Q: What does hybrid DFT (HSE06) give for AgAl3As2Te2 in P-4m2?
A: The theoretical energy gap is 1.56 eV.

Q: What does diffusion Monte Carlo on cohesion (with LDA's fixed nodes) give for SrMg2As2 in P-3m1?
A: The atomisation energy per atom calculated with diffusion QMC is 3.26 eV/atom.

Task: estimate the G0W0 with spin-orbit coupling result for Sc3Ga5O12 (scandium gallium oxide) in Ia-3d.
Answer: theoretical energy gap 6.28 eV

Task: estimate the DFT (r2SCAN) result for Ni2PdP in Cmcm.
Answer: mean atomic volume 11.8 Å3/atom

Task: estimate the DFT (r2SCAN) result for the (116) surface plane of intermetallic Fe2Pt in I41/amd.
Answer: E_vac − EF 4.90 eV

Task: estimate the hybrid DFT (HSE06) result for Sr2Sc2(B2O5)(BO3)2 in P-1.
Answer: theoretical energy gap 6.47 eV

Q: What does DFT (r2SCAN) give for LiV2N3 in C2/m?
A: The density ρ is 5.02 g cm⁻³, the decomposition energy ΔEd (compound minus competing phases) is 6 meV atom⁻¹, the crystal binding energy relative to isolated atoms is 5.35 eV/atom and the total DOS at the Fermi energy is 0.41 per eV per atom.

Q: What does DFT (r2SCAN) give for the (110) surface plane of antiperovskite MgCo3C?
A: The surface energy σ is 2.32 J/m².

Q: What does DFT (r2SCAN) give for CdAlSbTe in R3m?
A: The mean atomic volume is 33.1 Å3/atom.

Task: estimate the DFT (r2SCAN) result for intermetallic Cu3Ag in P4/nmm.
Answer: E_f 0.06 eV/atom

Task: estimate the PET-MAD corrected by r2SCAN, by classical dynamics at 300 K result for HfGeO4 in I41/amd (temperature: 1200).
Answer: αL(300 K) from MD with a DFT-corrected MLIP 4.5 10⁻⁶/K

Q: What does r2SCAN+U give for the (101) surface plane of LiNi3AlO5 (lithium nickel aluminum oxide) in Cm?
A: The surface energy σ is 1.15 J/m².